First-principles data

Mn₂FeZn₃ (space group P4/mmm) by SevenNet-l3i5 (machine-learned potential) (remark: not the ground state) -> formation enthalpy 0.0 eV per atom
HfNi5As (space group P4/mmm) by DFT-HSE06 (remark: doubtful: it includes the strain energy of another functional's geometry) -> formation enthalpy -0.4 eV per atom
TiCo₂RuSi₅ (space group P3m1) by RPA@r²SCAN -> formation enthalpy -0.3 eV per atom
CaPt₂GaPb (space group P4/nmm) by WC -> formation enthalpy -0.6 eV per atom
ZrTiMo₂Si₂ (space group Pmn2₁) by PET-MAD-S 1.6 (machine-learned potential) -> formation enthalpy -0.7 eV per atom
InB₃N₄ (space group Amm2) by MS2 (remark: doubtful: it includes the strain energy of another functional's geometry) -> formation enthalpy -0.3 eV per atom
InAlPSb (space group P222₁) by PBEsol+D3(BJ) (remark: doubtful: it includes the strain energy of another functional's geometry) -> formation enthalpy -0.1 eV per atom
ZnTiN2 (space group P3m1) by RPA@r²SCAN -> formation enthalpy -0.9 eV per atom
NdIrInGa₄ (space group P4/mmm) by SevenNet-l3i5 (machine-learned potential) -> formation enthalpy -0.5 eV per atom
CaAgBi (space group P6₃/mmc) by rev-vdW-DF2 -> formation enthalpy -0.5 eV per atom
CaCr₄Au (space group P2₁/m) by DFT-PBE -> formation enthalpy 0.6 eV per atom
Mn₄Pt₂CuAu (space group C222) by DFT-r2SCAN -> formation enthalpy -0.5 eV per atom
LiAg₂TlSe₂ (space group P3̄m1) by DFT-HSE06 -> formation enthalpy -0.5 eV per atom
MnPd₅Co₆ (space group Cmmm) by DFT-HSE06 (remark: doubtful: it includes the strain energy of another functional's geometry) -> formation enthalpy -0.2 eV per atom
SrSnF6 (space group R-3) by WC (remark: doubtful: it includes the strain energy of another functional's geometry) -> formation enthalpy -3.1 eV per atom
Ag₂MnSiSSe₃ (space group Cm) by DFT-PBEsol -> formation enthalpy -0.3 eV per atom
B₅SbAs₄ (space group R3m) by DFT-r2SCAN -> formation enthalpy 0.0 eV per atom
NbSn₃Se₈ (space group P3̄m1) by r²SCAN+rVV10 (remark: doubtful: it includes the strain energy of another functional's geometry) -> formation enthalpy -0.5 eV per atom
Ge₄SSe₂Te (space group R3m) by DFT-HSE06 -> formation enthalpy -0.1 eV per atom
Ti₂NiF₉ (space group P3̄m1) by TM (remark: doubtful: it includes the strain energy of another functional's geometry) -> formation enthalpy -3.0 eV per atom
YCrFeCoC (space group Pmmm) by DFT (LDA) -> formation enthalpy 0.0 eV per atom
CaLiBi (space group P63/mmc) by DFT-r2SCAN -> formation enthalpy -0.9 eV per atom
PbCd₄Te₅ (space group Imm2) by DFT-r2SCAN -> formation enthalpy -0.5 eV per atom
Ta₂Nb₄As₃Sb₃ (space group Cm) by DFT-PBEsol -> formation enthalpy -0.4 eV per atom
TiPt₂Se₅Te (space group Cm) by BEEF-vdW (remark: doubtful: it includes the strain energy of another functional's geometry) -> formation enthalpy -0.5 eV per atom
BiSbSe3 (space group P-1) by MACE-MPA-0 (machine-learned potential) -> formation enthalpy -0.3 eV per atom
Ga₂AlN₂As (space group P6₃mc) by rev-vdW-DF2 -> formation enthalpy -0.3 eV per atom
WMo₂VSe₈ (space group P3m1) by vdW-DF2 -> formation enthalpy -0.5 eV per atom
Pu₂Rh₂In (space group P4/mbm) by DFT-r2SCAN -> formation enthalpy -0.7 eV per atom
Hg2CdSeTe2 (space group P3m1) by DFT-r2SCAN -> formation enthalpy -0.3 eV per atom
V4AuAlB2 (space group P-6m2) by TPSS (remark: doubtful: it includes the strain energy of another functional's geometry) -> formation enthalpy -0.3 eV per atom
Ca₂Ni₂O₅ (space group P4/mmm) by DFT-r2SCAN -> formation enthalpy -1.9 eV per atom